Calculated properties

Bi2SnSr2 (space group Immm, no. 71), (1 2 1) surface / r²SCAN+rVV10 / specific surface energy 0.54 J m-2
La6Ge2AsTe3 (space group C2/m) / r²SCAN+rVV10 / net spin moment 0.00 μB per atom
Y2Mg3Zn3 (space group R3m), (10-11) surface / r2SCAN / specific surface energy 1.17 J m-2
ScBiSr2O6 (space group P2_1/c, no. 14) / r2SCAN / density ρ 6.31 g/cm³ / energy relative to the most stable decomposition products -57 meV atom⁻¹ / crystal binding energy relative to isolated atoms 5.37 eV/atom
Ga2K2Sb2O7 (space group P-3m1, no. 164) / r2SCAN / shear modulus G 22 GPa / elastic modulus (E) 57 GPa
V3Sn (space group Pm-3n) / r2SCAN / heat of formation -0.15 eV/atom [measured: formation enthalpy = -66.9 kJ/mol, or -0.173 eV/atom (cubic, 298 K)]
PdZr2Sb3 (space group P-4m2, no. 115) / r2SCAN / heat of formation -0.67 eV/atom
Mn4Sc3LuSi4 (space group Pm, no. 6) / r²SCAN+rVV10 / largest atom-resolved magnetic moment 3.42 μB / magnetisation μ_0M 0.00 T / Fermi-level spin polarization magnitude 0.00 % / magnetic energy difference ΔE = E_other − E_FM (lowest-energy other order) -128 meV per magnetic atom